Calculations on cubic Laves phase lanthanum dialuminide with r²SCAN+rVV10 yield a ρ of 4.80 g/cm3, an energy relative to competing phases of -73 meV atom⁻¹, an E$_{coh}$ of 4.45 eV atom⁻¹ and a DOS at the Fermi level of 0.61 per eV per atom. In the lab, LaAl2 (Fd-3m) shows a density of 4.74 g/cm³ (X-ray density).
With r²SCAN+rVV10, we obtain for orthorhombic NaErTi$_{2}$O$_{6}$ (sodium erbium titanium oxide) [Pmc2$_{1}$] a ρ of 5.86 g/cm3 and an energy relative to competing phases of -41 meV atom⁻¹.
With r2SCAN, we obtain for orthorhombic Nb$_{4}$Cr$_{2}$Si$_{5}$ (niobium chromium silicide) [Ibam] a ρ of 6.42 g/cm3, an energy relative to competing phases of 21 meV atom⁻¹, an E$_{coh}$ of 5.61 eV atom⁻¹ and a DOS at the Fermi level of 0.57 per eV per atom. In the lab, it shows a density of 6.41 g/cm³ (Si5V6 type, X-ray density, X-ray diffraction).
With r2SCAN, we obtain for Na3GaF6 [P21/c] a ρ of 3.48 g/cm3, an energy relative to competing phases of -39 meV atom⁻¹ and an E$_{coh}$ of 4.16 eV atom⁻¹.
With r²SCAN+rVV10, we obtain for tetragonal SbTe$_{4}$Th$_{5}$ [I4/m] a ρ of 9.49 g/cm3, an energy relative to competing phases of 74 meV atom⁻¹, an E$_{coh}$ of 5.62 eV atom⁻¹ and a DOS at the Fermi level of 0.82 per eV per atom.
Calculations on rhombohedral NOTi$_{3}$ [R3c] with r2SCAN yield a ρ of 5.19 g/cm3, an energy relative to competing phases of 51 meV atom⁻¹, an E$_{coh}$ of 6.28 eV atom⁻¹ and a DOS at the Fermi level of 0.58 per eV per atom.
Calculations on tetragonal Tl$_{2}$Ba$_{3}$O$_{6}$ (thallium barium oxide) [I4/mmm] with r2SCAN yield a ρ of 7.50 g/cm3, an energy relative to competing phases of 7 meV atom⁻¹ and an E$_{coh}$ of 4.43 eV atom⁻¹.
With r²SCAN+rVV10, we obtain for YGeTe4 [Cmc21] a ρ of 5.86 g/cm3, an energy relative to competing phases of 79 meV atom⁻¹, an E$_{coh}$ of 3.73 eV atom⁻¹ and a DOS at the Fermi level of 0.32 per eV per atom.
With r2SCAN, we obtain for orthorhombic AsCuO$_{4}$ [Cmcm] a ρ of 5.14 g/cm3, an energy relative to competing phases of 94 meV atom⁻¹, an E$_{coh}$ of 3.95 eV atom⁻¹ and a DOS at the Fermi level of 0.22 per eV per atom.
Calculations on Ti3Mo3B4 [Amm2] with r2SCAN yield a ρ of 6.94 g/cm3, an energy relative to competing phases of 8 meV atom⁻¹, an E$_{coh}$ of 6.29 eV atom⁻¹ and a DOS at the Fermi level of 0.27 per eV per atom.
Calculations on CuAlOTe [P4/nmm] with r2SCAN yield a ρ of 6.14 g/cm3, an energy relative to competing phases of 462 meV atom⁻¹, an E$_{coh}$ of 4.23 eV atom⁻¹ and a DOS at the Fermi level of 0.24 per eV per atom.
Calculations on alpha-magnesium orthogermanate with r²SCAN+U yield a ρ of 4.04 g/cm3 and an energy relative to competing phases of 18 meV atom⁻¹. In experiments on Mg2GeO4 (Pnma), the density is 4.018 g/cm³ (olivine, 298 K).
With r2SCAN, we obtain for FeB-type manganese monoboride [Pnma] a ρ of 6.56 g/cm3, an energy relative to competing phases of -81 meV atom⁻¹, an E$_{coh}$ of 5.18 eV atom⁻¹ and a DOS at the Fermi level of 0.19 per eV per atom. In experiments on MnB (Pnma), the density is 6.36 g/cm³ (orthorhombic, theoretical density from lattice).
Calculations on tetragonal Pb$_{4}$SSe$_{3}$ [P4/mmm] with r²SCAN+rVV10 yield a ρ of 8.06 g/cm3, an energy relative to competing phases of 7 meV atom⁻¹ and an E$_{coh}$ of 3.61 eV atom⁻¹.
With r²SCAN+U, we obtain for LiMnTiO4 [C2/c] a ρ of 3.89 g/cm3 and an energy relative to competing phases of 26 meV atom⁻¹.
With r²SCAN+U, we obtain for monoclinic CrMoO$_{4}$ (chromium molybdenum oxide) [C2/m] a ρ of 4.69 g/cm3 and an energy relative to competing phases of 63 meV atom⁻¹.
Calculations on calcite-type titanium borate with r2SCAN yield a ρ of 3.77 g/cm3, an energy relative to competing phases of 26 meV atom⁻¹ and an E$_{coh}$ of 6.74 eV atom⁻¹.
Calculations on rhombohedral Ba$_{4}$SrO$_{5}$ (barium strontium oxide) [R$\bar{3}$m] with r2SCAN yield a ρ of 5.83 g/cm3, an energy relative to competing phases of 15 meV atom⁻¹ and an E$_{coh}$ of 5.20 eV atom⁻¹.
Calculations on rhombohedral intermetallic Mg$_{2}$NiZn$_{3}$ [R$\bar{3}$m] with r2SCAN yield a ρ of 5.62 g/cm3, an energy relative to competing phases of -39 meV atom⁻¹, an E$_{coh}$ of 2.33 eV atom⁻¹ and a DOS at the Fermi level of 0.29 per eV per atom.
With r2SCAN, we obtain for rhombohedral Al$_{2}$C$_{2}$NTi$_{5}$ [R$\bar{3}$m] a ρ of 4.28 g/cm3, an energy relative to competing phases of 7 meV atom⁻¹, an E$_{coh}$ of 6.10 eV atom⁻¹ and a DOS at the Fermi level of 0.41 per eV per atom.
Calculations on tetragonal CdCu$_{2}$S$_{4}$Si [I$\bar{4}$2m] with r2SCAN yield a ρ of 4.31 g/cm3 and an E$_{coh}$ of 3.81 eV atom⁻¹. When CdCu2S4Si (low-temperature, orthorhombic, Pmn21) is measured, the density is 4.2621 g/cm³ (X-ray density).
Calculations on trigonal InSb$_{2}$Se$_{3}$ [P$\bar{3}$m1] with r²SCAN+rVV10 yield a ρ of 5.99 g/cm3, an energy relative to competing phases of 26 meV atom⁻¹, an E$_{coh}$ of 3.11 eV atom⁻¹ and a DOS at the Fermi level of 0.01 per eV per atom.
With r2SCAN, we obtain for tetragonal intermetallic ScMn$_{2}$Al$_{5}$ [I4/mmm] a ρ of 3.89 g/cm3, an energy relative to competing phases of 15 meV atom⁻¹, an E$_{coh}$ of 3.94 eV atom⁻¹ and a DOS at the Fermi level of 0.35 per eV per atom.
Calculations on monoclinic B$_{2}$La$_{5}$N$_{4}$O$_{2}$ [C2/m] with r2SCAN yield a ρ of 6.75 g/cm3, an energy relative to competing phases of -1 meV atom⁻¹, an E$_{coh}$ of 6.39 eV atom⁻¹ and a DOS at the Fermi level of 0.22 per eV per atom.
With r2SCAN, we obtain for cubic Ga$_{3}$Na$_{3}$O$_{12}$Te$_{2}$ [Ia$\bar{3}$d] a ρ of 5.09 g/cm3, an energy relative to competing phases of -34 meV atom⁻¹ and an E$_{coh}$ of 4.27 eV atom⁻¹.
Calculations on tetragonal Mn$_{5}$Ga$_{2}$Si (manganese gallium silicide) [I4/mmm] with r2SCAN yield a ρ of 7.17 g/cm3, an energy relative to competing phases of 48 meV atom⁻¹, an E$_{coh}$ of 3.53 eV atom⁻¹ and a DOS at the Fermi level of 0.44 per eV per atom.
With r2SCAN, we obtain for orthorhombic Pd$_{7}$Se$_{4}$ (palladium selenide) [P2$_{1}$2$_{1}$2] a ρ of 9.12 g/cm3, an energy relative to competing phases of -6 meV atom⁻¹, an E$_{coh}$ of 3.83 eV atom⁻¹ and a DOS at the Fermi level of 0.44 per eV per atom. When it is measured, the density is 9.39 g/cm³ (annealed at 405 C).
Calculations on orthorhombic ScPtP (scandium platinum phosphide) [Pnma] with r2SCAN yield a ρ of 9.50 g/cm3, an energy relative to competing phases of -10 meV atom⁻¹, an E$_{coh}$ of 5.72 eV atom⁻¹ and a DOS at the Fermi level of 0.05 per eV per atom.
With r2SCAN, we obtain for tetragonal BaNdGaO$_{4}$ (barium neodymium gallium oxide) [I4mm] a ρ of 7.11 g/cm3 and an energy relative to competing phases of 91 meV atom⁻¹.
Calculations on Mg2Zn3Te5 [C2] with r2SCAN yield a ρ of 4.79 g/cm3, an energy relative to competing phases of 14 meV atom⁻¹ and an E$_{coh}$ of 2.67 eV atom⁻¹.
With r²SCAN+rVV10, we obtain for orthorhombic IrGe (iridium germanide) [Pnma] a ρ of 14.23 g/cm3, an energy relative to competing phases of -16 meV atom⁻¹, an E$_{coh}$ of 6.16 eV atom⁻¹ and a DOS at the Fermi level of 0.51 per eV per atom.
With r²SCAN+rVV10, we obtain for cubic Ba$_{2}$Sb (barium antimonide) [Fm$\bar{3}$m] a ρ of 4.78 g/cm3, an E$_{coh}$ of 3.49 eV atom⁻¹ and a DOS at the Fermi level of 0.601 per eV per atom. Measurements on Ba2Sb (La2Sb type, I4/mmm) find a density of 5.23 g/cm³ (X-ray diffraction).